At the r2SCAN meta-GGA level, orthorhombic Sc₃SiSe₂ [No. 71] shows an average imaginary part of the interband relative permittivity (800–2500 nm) of 4.7.

At the r2SCAN meta-GGA level, tetragonal Hf₂PtAu₃ [No. 99] shows an average imaginary part of the interband relative permittivity (800–2500 nm) of 12.

According to r2SCAN meta-GGA, monoclinic ScPd₂Au₂ [No. 12] has an average imaginary part of the interband relative permittivity (800–2500 nm) of 31.

At the r2SCAN meta-GGA level, tetragonal Ag₃Au [No. 139] shows an average imaginary part of the interband relative permittivity (800–2500 nm) of 18.

According to r2SCAN meta-GGA, orthorhombic Ti₆RhC₄ [No. 63] has an average imaginary part of the interband relative permittivity (800–2500 nm) of 44.

According to r2SCAN meta-GGA, Y2Pt6P [R-3m] has an average imaginary part of the interband relative permittivity (800–2500 nm) of 40.

At the r2SCAN meta-GGA level, hexagonal Y₃PtAl₃Ge₂ [No. 189] shows an average imaginary part of the interband relative permittivity (800–2500 nm) of 15.

At the r2SCAN meta-GGA level, tetragonal Pt₃AuZn₈ [No. 139] shows an average imaginary part of the interband relative permittivity (800–2500 nm) of 32.

At the r2SCAN meta-GGA level, trigonal HfTi₃C₂S₂ [No. 156] shows an average imaginary part of the interband relative permittivity (800–2500 nm) of 36.

At the r2SCAN meta-GGA level, Ca2Pd6Sn [C2/m] shows an average imaginary part of the interband relative permittivity (800–2500 nm) of 46.

According to r2SCAN meta-GGA, hexagonal Zr₆MnTe₂ [No. 189] has an average imaginary part of the interband relative permittivity (800–2500 nm) of 40.

At the r2SCAN meta-GGA level, W2Ir9Pd [P4/mmm] shows an average imaginary part of the interband relative permittivity (800–2500 nm) of 64.